Computed values

## InSbS4 in P2/m, -1% [010] uniaxial strain
MACE-MPA-0+D3(BJ) (machine-learned potential) results
remark: doubtful: it relaxed to a cell whose proportions differ from the given one's by over 8%
volume: 21.7 Å³ per atom

## NaSnCl3 in Cmc21
MGGAC results
computed smallest direct gap: 3.223 eV

## Sb4Se4BrCl3 in P3m1, -3.6% [1-100] uniaxial strain
r2SCAN+D3(BJ) results
volume: 28.5 Å³ per atom

## BaPb2SnTe4 in P2/m
r2SCAN+SOC results
remark: doubtful: it includes the strain energy of another functional's geometry
energy of formation: -0.76 eV per atom

## AuZn2Ga in R3m
DFT (PBEsol) results
remark: doubtful
mean Fermi velocity: 11.62 10⁵ m/s

## SnAsSe in Pnna
DFT (LDA) results
volume: 27.0 Å³ per atom

## NaCuC2 in P4/mmm
vdW-DF3-opt2 results
remark: without LO-TO splitting
top optical phonon: 1976 cm⁻¹

## anti-NiAs-type NbN, +0.75% [1-100] uniaxial strain
CHGNet 0.3.0 (machine-learned potential) results
remark: without LO-TO splitting
top optical phonon: 421 cm⁻¹

## CaGa3 in Pm-3m
DFT (r2SCAN) results
volume: 19.8 Å³ per atom

## Ga2TeS4 in C2/m
HSE06+D3(BJ) results
volume: 22.1 Å³ per atom

## Ac2YTl3Te6 in C2/m
rVV10 results
hole mass (harmonic mean over directions): 0.253 m_e

## Tl2HgSiSe4 in I-42m, shear strain of +2.4% between the [110] and [001] directions
DD-RSH-CAM results
computed smallest direct gap: 1.675 eV

## Zn5NiO6 in C2/m
DFT (r2SCAN) results
volume: 9.6 Å³ per atom

## Ca4SnP in P4/mmm
hybrid DFT (HSE06) results
density of states within about 0.2 eV of the Fermi level: 0.345 states/eV per atom

## ordered RuGe0.4Si0.6 in P4/mmm
PET-OMAD-S (machine-learned potential) results
lowest optical phonon at the zone centre (negative if imaginary): 58.53 cm⁻¹

## HgGa2S2Se2 in C2, pressure: 2 GPa
DFT (r2SCAN) results
lattice constant a: 7.843 Å
lattice constant b: 10.40 Å
lattice constant c: 5.565 Å
density: 5.691 g/cm³
mean distance to the nearest neighbour: 2.352 Å
longest distance from Ga to its first shell of neighbours: 2.400 Å

## NbMoVCrC2 in P4mm
rVV10 results
density of states within about 0.4 eV of the Fermi level: 0.617 states/eV per atom

## IF3 in Cmc21
MACE-MPA-0+D3(BJ) (machine-learned potential) results
remark: doubtful: it relaxed to a cell whose proportions differ from the given one's by over 8%
lowest optical phonon at the zone centre (negative if imaginary): 56.35 cm⁻¹

## CsKTe in F-43m
DFT (r2SCAN) results
volume: 53.8 Å³ per atom

## In4AlP3N2 in Cm
HISS results
hole mass (harmonic mean over directions): 0.431 m_e

## RbKPdBr4 in Pmmm, shear strain of +1.12% between the [001] and [100] directions
DFT (r2SCAN) results
energy relative to the unstrained cell: 0.094 meV/atom
shear stress: 0.075 GPa

## beta-PbO, biaxial ε∥ = -1%, (100) plane
DFT (LDA) results
energy relative to the unstrained cell: 1.356 meV/atom
mean in-plane stress, positive in tension: -1.227 GPa

## Rb2K2SeS in Pmn21, +0.5% biaxial strain in the (010) plane
DFT (r2SCAN) results
remark: without LO-TO splitting
top optical phonon: 186 cm⁻¹

## TaVNi6 in Cmmm, +3% strain along [100], no Poisson relaxation
LDA (VWN) results
density of states within about 0.2 eV of the Fermi level: 0.573 states/eV per atom